First-principles data

AgAl₃ (001) surface (space group C2/m), 14.4 Å thick film | PET-OMat-S (machine-learned potential) | surface energy 0.79 J/m2
bcc Nb (110) surface, 7.0 Å thick film | PBE | surface energy 2.11 J/m2 [lab value: Nb (Im-3m): mean surface energy = 2.1 J/m² (high temperature, printed temperature unit doubtful)]
Cu₂LaSn₂ (100) surface (space group P4/nmm), 6.8 Å thick film | PBE | surface energy 0.93 J/m2
CGe₄Si₅ (112̄0) surface (space group R3m), 7.5 Å thick film | PBEsol | surface energy 0.87 J/m2